| Compound | Symmetry | Theory | CIELAB lightness L* | CIELAB a* | b* (CIELAB color) | CIELAB chroma C* |
|---|---|---|---|---|---|---|
| Mn<sub>2</sub>Ni<sub>4</sub>GaAl | P4/mmm | r2SCAN meta-GGA | 74 | -3 | 3 | 4 |
| silver orthoborate | R32 | r2SCAN meta-GGA | 50 | 4 | 3 | 5 |
| LaIr2Sn2 | P4/nmm | r2SCAN meta-GGA | 75 | 0.00 | 3 | 3 |
| Sc<sub>5</sub>Ni<sub>9</sub>Si<sub>7</sub> | P-6 | r2SCAN meta-GGA | 77 | 1 | 3 | 4 |
| Ni<sub>8</sub>Ge<sub>2</sub>B<sub>3</sub> | Pmmn | r2SCAN meta-GGA | 80 | -1 | 8 | 8 |
| SrRhPdAl5 | Imm2 | r2SCAN meta-GGA | 79 | 3 | 5 | 6 |
| L21 YbAu<sub>2</sub>In | - | r2SCAN meta-GGA | 93 | -2 | 7 | 7 |
| BaIn<sub>2</sub>Ge<sub>2</sub> | I4/mmm | r2SCAN meta-GGA | 77 | 1 | 0.00 | 1 |
| Li<sub>2</sub>BaCu<sub>2</sub>P<sub>2</sub> | R-3m | r2SCAN meta-GGA | 64 | -2 | 3 | 3 |
| HfPdAu | Cmmm | r2SCAN meta-GGA | 70 | -2 | -6 | 6 |
| YIrSn<sub>2</sub> | Cmcm | r2SCAN meta-GGA | 76 | 3 | 4 | 5 |
| D023 MgAg<sub>3</sub> | - | r2SCAN meta-GGA | 95 | -1 | 25 | 25 |
| PdCu<sub>5</sub>Si<sub>2</sub> | Immm | r2SCAN meta-GGA | 78 | 7 | 6 | 9 |
| La6P3SeS2 | C2/m | r²SCAN+rVV10 | 53 | -10 | -11 | 15 |
| HfTiFe<sub>2</sub> | Fm-3m | r2SCAN meta-GGA | 80 | 2 | -1 | 2 |
| nickel bismuthide | Cmcm | r2SCAN meta-GGA | 81 | 4 | 6 | 7 |
| Ba<sub>2</sub>Au<sub>4</sub>Ga<sub>3</sub>Sb | P-4m2 | r2SCAN meta-GGA | 83 | -1 | 3 | 3 |
| PdAu<sub>7</sub> | Fm-3m | r2SCAN meta-GGA | 82 | 3 | 5 | 6 |
| MgTi5N6 | C2/m | r2SCAN meta-GGA | 66 | 29 | 34 | 44 |
| Ca<sub>2</sub>Mg<sub>5</sub>P<sub>3</sub>N<sub>2</sub> | I4/mmm | r2SCAN meta-GGA | 49 | -2 | -11 | 12 |
| Sr<sub>2</sub>Ag<sub>3</sub>ZnGe<sub>4</sub> | P-4m2 | r2SCAN meta-GGA | 68 | 10 | -6 | 12 |
| SrBi2Cu2O4Te2 | I4/mmm | r²SCAN+rVV10 | 42 | -3 | -18 | 18 |
| SrCu<sub>2</sub>GeSi | I4mm | r2SCAN meta-GGA | 68 | -3 | -3 | 4 |
| MnFe4Ru | F-43m | r2SCAN meta-GGA | 80 | 0.00 | -1 | 1 |
| TiCuGa | Cmcm | r2SCAN meta-GGA | 79 | 0.00 | 1 | 1 |
| SrZnGa<sub>3</sub> | I-4m2 | r2SCAN meta-GGA | 81 | -2 | 0.00 | 2 |
| Au<sub>2</sub>Bi<sub>3</sub> | C2/c | r²SCAN+rVV10 | 89 | 1 | 4 | 4 |
| Cu<sub>11</sub>P<sub>3</sub> | Amm2 | r2SCAN meta-GGA | 79 | -1 | 1 | 2 |
| Ti<sub>4</sub>Ge<sub>2</sub>CO | P-3m1 | r2SCAN meta-GGA | 78 | 0.00 | 4 | 4 |
| Fe<sub>5</sub>Co<sub>4</sub> | I4/mmm | r2SCAN meta-GGA | 77 | 1 | 2 | 2 |
| La8NiAu2 | C2/m | r2SCAN meta-GGA | 85 | -2 | 4 | 4 |
| ZrTaSi | Pnma | r2SCAN meta-GGA | 76 | 0.00 | 4 | 4 |